| Formula | Space group | System | Method | Remark | Result | experiment |
|---|---|---|---|---|---|---|
| monoclinic ordered Hf$_{0.25}$Zr$_{0.25}$Ti$_{0.5}$Si | Pm | under biaxial strain of +1.5% in the (010) plane | SevenNet-l3i5 (machine-learned potential) | - | strain energy 5.062 meV per atom; average in-plane stress (tensile positive) 3.209 GPa | - |
| tetragonal perovskite BaTiO$_{3}$ | - | uniaxial strain ε = +1.2% along [110] | rigid-ion Morse (force field) | doubtful | strain energy 1.295 meV per atom; uniaxial stress (tension positive) 2.684 GPa | - |
| monoclinic ordered GaAs$_{0.6}$Sb$_{0.4}$ | C2 | - | PBE | - | length of lattice vector a 13.24 Å; lattice parameter b 5.940 Å; c 9.368 Å; volumetric mass density 5.192 g/cm3; mean nearest-neighbor separation 2.534 Å; β (conventional cell) 134.8 ° | - |
| HgCr2S4 | Fd-3m | -3% uniaxial strain along [001], other dimensions held | PBEsol | - | theoretical energy band gap 0.00 eV | unstrained HgCr2S4 (spinel, Fd-3m): optical gap 1.4 eV (298 K) |
| orthorhombic HfSnO$_{4}$ | P2$_{1}$2$_{1}$2 | - | HSE06 | doubtful: the cells may differ in a second way, such as a distortion that only some of them made, so their differences needn't come from the stated change | theoretical smallest valence-to-conduction band gap at the same k-point 4.838 eV | - |
| monoclinic ordered Cs$_{0.5}$K$_{0.5}$GeBr$_{3}$ | Pm | with the lattice vectors of CsRbGe$_{2}$Br$_{6}$ | r²SCAN | - | mean nearest-neighbor separation 2.708 Å; mean distance between the potassium site and the 10 closest atoms 3.717 Å | - |
| trigonal In$_{2}$NAs | P3m1 | with the lattice vectors of In$_{2}$NP | r2SCAN+D4 | - | density of electronic states g(E) within roughly 0.2 eV on either side of the Fermi level 0.140 states/eV per atom | - |
| SnSi7C8 | P3m1 | - | PBEsol | - | formation energy -0.07 eV/atom | - |
| tetragonal CuSe$_{3}$ | P4/mmm | - | LDA | - | formation energy 0.10 eV/atom | - |
| cubic ordered Ba$_{0.5}$Ca$_{0.5}$Zr$_{0.5}$Ti$_{0.5}$O$_{3}$ | F$\bar{4}$3m | - | PBE | - | volume 13.5 A^3/atom | - |
| NbSiO4 | I-4m2 | - | LDA | - | volumetric mass density 4.786 g/cm3; mean nearest-neighbor separation 1.808 Å; length of lattice vector a 3.635 Å; c 9.717 Å; mean distance between the silicon site and the 6 closest atoms 1.808 Å | - |
| rhombohedral IrCo$_{3}$Si$_{4}$ | R3 | - | GFN1-xTB (tight binding) | - | volume 12.4 A^3/atom | - |
| tetragonal ordered Rb$_{0.5}$Li$_{0.5}$H | P4/mmm | - | PET-OMAD-S (machine-learned potential) | - | incompressibility 17 GPa | - |
| InGaSSe | R3m | +3% uniaxial strain along [11-20], other dimensions held | HSE06@PBE | - | theoretical energy band gap 1.23 eV | - |
| GaAlSb2 | P-4m2 | +3% uniaxial strain along [110], other dimensions held | HSE06 | - | theoretical smallest valence-to-conduction band gap at the same k-point 0.682 eV | - |
| YSc3In2N6 | Cm | - | PBE | - | formation energy -1.10 eV/atom | - |